First-principles data

4H-SiC, nearest-neighbor O_{i}–C_{Si} pair, 4H polytype, charge 0, on the Si site with 4 C at 1.88 to 1.89 Å and the C site with 4 Si at 1.88 to 1.90 Å, atom: C with 4 C at 1.56 to 1.70 Å, part of the defect by HSE06 ΔSCF on r²SCAN geometries (remark: such values missed their lab check) -> core-level C 1s binding-energy shift (relative to the mean over C's sites in the perfect crystal) 3.18 eV
non-crystalline In–Ga–Zn oxide with [In]:[Ga]:[Zn] = 2:1:3, O atom (bonded to 2 In and 1 Ga; to 3 In and 1 Ga without the defect; 3.45 Å from the defect) at an O vacancy holding one H (charge +1; as H on metal; the missing O was bonded to 1 In and 2 Zn; nearest metals Zn at 2.0 Å, Zn at 2.2 Å, In at 2.5 Å, Zn at 3.0 Å and In at 3.1 Å) by LAK on r²SCAN geometries (remark: such values missed their lab check; a learned potential made the glass) -> quadrupole coupling C_Q of ¹⁷O -2.96 MHz